Simulation summary

* Zn3MoN4 [Pmn21], S substituting for N (site 2 of 3), 1 in 16: HSE cell parameter a 6.586 angstrom, unit-cell parameter b 5.692 angstrom, unit-cell parameter c 5.365 angstrom, mean dopant–neighbour distance over the 4 closest atoms 2.309 angstrom, relative change in mean atomic volume 3.127 %
* Ba4Zn4P2BiSbO2 [P1]: r²SCAN calculated energy band gap 0.59 eV